formula & system & theory & remark & C_Q (e²qQ/h) of ⁶⁷Zn [MHz] & asymmetry parameter of the nuclear quadrupole interaction \\
\hline
low-density a-InGaZnO$_4$ (ρ = 4.75 g/cm³) & Zn atom (bonded to 4 O at 1.95 to 2.04 Å), defect-free quenched configuration #2 & r2SCAN meta-GGA & such values missed their lab check; a learned potential made the glass & -19.0 & 0.63 \\